Calculated properties

TlPt₂S₃ (P3̄m1) by r²SCAN → energy above the ground-state hull 0.0 meV/atom, cohesive energy per atom 4.27 eV atom⁻¹, volumetric mass density 8.56 g/cc, energy of formation including the spin-orbit interaction -0.518 eV atom⁻¹